Calculated properties

crystal & case & method & remark & result \\
\hline
the reaction IrO(acac)* → IrO* + acac* on Ir(100) & acac: acetylacetonate & rev-vdW-DF2 & this method puts whole depositions too far uphill & energy change of the surface reaction, each species adsorbed on its own -1.05 eV \\
Ge(111) surface with each topmost Ge atom bonded to one H atom & etch step (*Ge)GeH2Cl → *GeH + GeHCl(g) (GeHCl leaving), in-plane cell area of 1.25 nm² & r2SCAN+rVV10 & this method missed its lab check on desorption & energy change on reaction to the separated products 1.82 eV \\
bimolecular surface reaction of Al(CH₃)₂ and RhCl(CO)₂ adsorbates to Al(CH₃)₂Cl and Rh(CO)₂ adsorbates on the (100) face of rhodium & - & rev-vdW-DF2 & this method puts whole depositions too far uphill & energy change of the surface reaction, each species adsorbed on its own -0.26 eV \\
the reaction Al(N(CH3)2)F2* → Al(N(CH3)2)F* + F* on Al/Ru-terminated RuAl(110) & - & r2SCAN+rVV10//rev-vdW-DF2 & this method puts whole depositions too far uphill; the slab's lower magnetic state isn't used & energy change of the surface reaction, each species adsorbed on its own 0.71 eV \\